| crystal | symmetry | case | method | remark | result |
|---|---|---|---|---|---|
| trigonal Mg3H4O | P3m1, No. 156 | (01-14) surface | r²SCAN+rVV10 | - | specific surface energy 0.58 J m⁻² |
| rhombohedral BiAsTe2S | R3m, No. 160 | (0001) surface | r²SCAN+rVV10 | - | specific surface energy 0.20 J m⁻² |
| PbSn3Te4 | Pm-3m | - | Meep, on r²SCAN+rVV10 with the gap of HSE06 | - | wire-grid polarisation extinction ratio for 248 nm light 9.9 dB; TM transmittance of the wire-grid polarizer at 248 nm 40 % |
| hexagonal MoB4 | P6_3/mmc, No. 194 | - | Meep, on r²SCAN | - | wire-grid polarisation extinction ratio for 365 nm light 25.3 dB; TM transmittance of the wire-grid polarizer at 365 nm 66 % |
| orthorhombic W3Ti | Immm, No. 71 | (0 1 3) surface | r²SCAN | - | specific surface energy 3.44 J m⁻² |
| hexagonal AlGeO3 | P6_3/mcm, No. 193 | - | HSE06 | - | calculated lowest direct bandgap 5.03 eV; mass per unit volume 4.21 g/cc; formation energy ΔE_cp relative to the most competing phases 7 meV per atom |
| Sr3Ti2O6 | Imm2 | - | r²SCAN | the magnetic order is undecided | maximum local moment m_max 0.13 μB; saturation magnetization 0.02 T; absolute DOS spin polarization at E_F 25 %; min(E_non-FM) − E_FM 0.0 meV per magnetic atom |
| Sc4Si7 | P-6m2 | - | r²SCAN | - | magnetization M 0.00 μB/atom |
| orthorhombic Ni4CuO5 | Cmcm, No. 63 | - | r²SCAN+U | - | volume 9.3 A^3/atom |
| HfCo5 | P6/mmm | - | r²SCAN | - | maximum local moment m_max 1.83 μB; saturation magnetization 1.15 T; absolute DOS spin polarization at E_F 61 %; min(E_non-FM) − E_FM 119 meV per magnetic atom |
| cubic Sn3S4 | Pm-3m, No. 221 | - | r²SCAN+rVV10 | - | B_0 70 GPa |
| HgAl2Te4 | I-4 | - | HSEsol | - | static relative permittivity 11.1 |